{"formula": "BN", "sg": "F-43m, cubic", "case": "defect pair of substitutional carbon on the nitrogen site and substitutional sulfur on the nitrogen site, charge state +1, Cs symmetry", "xc": "RPBE at r²SCAN's lattice", "average distance between the defect C and its 3 neighbouring B atoms in a supercell of 96 lattice sites sampled at a single k-point [Å]": 1.571}